Computed values

rhombohedral Ni3Se2 (R32), r2SCAN structure | DFT (r2SCAN) | mean Fermi velocity v_F 4.03 ×10⁵ m/s
amorphous In-Ga-Zn-O (In:Ga:Zn = 1:2:1), O atom (bonded to 1 In, 1 Ga and 1 Zn at 1.79 to 2.15 Å), no defects, quench #4 | LAK on r²SCAN geometries (remark: such values missed their lab check; a learned potential made the glass) | ¹⁷O quadrupolar coupling constant C_Q 5.11 MHz
conversion of adsorbed CCH2CH2CH(O)CHC and adsorbed oxygen into adsorbed CCHCH2CH(O)CHC and adsorbed OH on W(110) | harmonic transition-state theory on r²SCAN+rVV10//rev-vdW-DF2 (remark: the same calculation in rev-vdW-DF2 missed its lab check on barriers) | base-10 logarithm of the per-site forward rate constant in s⁻¹ at 200 °C and unit coverages -2.8 | base-10 logarithm of the per-site forward rate constant in s⁻¹ at 300 °C and unit coverages 0.0 | base-10 logarithm of the per-site forward rate constant in s⁻¹ at 400 °C and unit coverages 1.9 | 300 °C reverse rate constant per site at unit coverages, log10(k/s⁻¹) 9.2
interstitial Ni inside the layer in free-standing monolayer 2H-MoSe2 | r²SCAN+rVV10 (remark: the same atoms are lower as another defect; not checked against measurements) | binding energy of the free neutral atom to the sheet (positive if bound) 2.52 eV
ZnEt2 adsorbed on Si0.5Ge0.5(100), with OH on each dimer's Si and H on its Ge, on alternate sides of the row, coverage 0.82 per nm², reacted: split into ZnC2H5 (on Ge and O) and C2H5 (on Si), 1 Zn-C bond opened | HSE06-D3//r²SCAN+rVV10 (remark: not checked against measurements; one random arrangement of the alloy; other products may be lower) | reaction energy for chemisorption from the gas, with reaction at the surface (negative = exothermic) -1.46 eV
gaseous InH2(NHtBu)⁺, doublet, cation of: (tert-butylamido)dihydridoindium | ωB97X-D3(BJ) | charge on the In atom from Hirshfeld population analysis (HPA) 0.69 e | Hirshfeld charge q per single-atom H ligand on the central In -0.07 e | Hirshfeld charge on the tert-butylamido ligand 0.46 e | integrated spin density on the In atom (Hirshfeld partitioning) 0.02 | Hirshfeld spin population of each monatomic H ligand on the central In 0.01 | Hirshfeld spin population on the tert-butylamido ligand 0.96
aqueous cleavage of the Si-H bond of Si(OSiH3)3-H (a cluster model of silicon's native oxide) by water, associative reaction in pure water with 3 more waters included explicitly | PBE0-D3(BJ)/SMD//B3LYP-D4 (remark: this method missed its lab check) | Gibbs free energy barrier at 25 °C (largest rise from the reactants or any preceding minimum) 102.8 kJ mol⁻¹ | log10 of the reaction rate per bond in 1/s from the Eyring equation for pure water at 25 °C -5.2
SiCl(CH3)3 adsorbed on the Ir(111) surface | detailed balance with unit sticking on r²SCAN+rVV10//rev-vdW-DF2 (remark: the same calculation in rev-vdW-DF2 missed its lab check on binding energies) | log10(k_d/s⁻¹) for desorption at 200 °C 7.7 | log10(k_d/s⁻¹) for desorption at 300 °C 9.1 | log10(k_d/s⁻¹) for desorption at 400 °C 10.0
O-site N dopant in a-InGaZnO4 (3 K/ps quench), nearest neighbors of the original O atom: Ga (1.85 Å), Zn (1.97 Å), Zn (2.14 Å), In (2.21 Å), E_F = E_C, vs. ½N2 and ½O2 | DD-PBE0 (remark: a learned potential made the glass; not checked against measurements, and a related check on crystals missed; one site in one model; includes a lasting rearrangement of the glass) | defect formation energy E^f[X^q] for q = +1 6.29 eV
Al adatom on a free-standing 1H-MoSe2 monolayer containing a single top-layer Se vacancy, in its adsorbed configuration, reached from the upper face | r²SCAN+rVV10 (remark: this method missed its lab check) | z − z_mid, with z_mid the mid-plane of the sheet 1.97 Å
gaseous AlH2(NHtBu), name: (tert-butylamido)dihydridoaluminium | PBE0-D3(BJ)//ωB97X-D3(BJ) (remark: not checked against measurements) | IP_ad 8.16 eV
gas-phase dissociation Si(nPr)(OMe)2 → Si(nPr)(OMe) + OCH3 | ωB97M-V//ωB97X-D3(BJ) (remark: not checked against measurements) | bond dissociation energy at 0 K 3.18 eV
Ru (P6_3/mmc), unsupported 1.07-nm-thick nanosheet with (0001) faces, made, thickness: 5 atomic layers, adsorbate: H (ordered, top side only), coverage: 7.9 atoms/nm² | DFT (r2SCAN) (remark: not checked against measurements) | adsorption energy per H atom relative to ½ H2 (negative = bound, no ZPE) -0.66 eV
protonolysis reaction ScCl3(g) + CH3OH(g) → Sc(CH3O)Cl2(g) + HCl(g) | ωB97X-D3(BJ) | r(Sc–Cl) of the reacting bond in the first reactant 2.27 Å | first-reactant Mayer bond order for the Sc–Cl bond that undergoes reaction 1.09 | Hirshfeld charge q_Sc in reactant 1 0.70 e | R_H–O (reacting bond in reactant 2) 0.96 Å | Mayer bond order of the reacting H-O bond in the second reactant 0.98
CoAl/AlN/CoAl stack in short circuit ((0001)-oriented wurtzite film, Co-terminated (001) electrodes), 8 cation planes thick, CsCl-type CoAl strained to fit the film, abrupt single-domain model, at the interface that the polarization points away from | r²SCAN+rVV10 (remark: not checked against measurements) | number of contacts per unit area between film N and electrode Co atoms 15.4 per nm² | closest N(film)···Co(electrode) contact 1.88 Å | mean contact distance d(N_film–Co_electrode) 1.97 Å | number of contacts per unit area between film Al and electrode Co atoms 20.6 per nm² | closest Al(film)···Co(electrode) contact 2.43 Å | mean contact distance d(Al_film–Co_electrode) 2.78 Å
CrCp2 adsorbed on bare Cu(111), coverage 1.14 per nm², intact | vdW-DF2 (remark: the same calculation in r2SCAN+rVV10 missed its lab check) | E_ads (negative for stable adsorption) -0.69 eV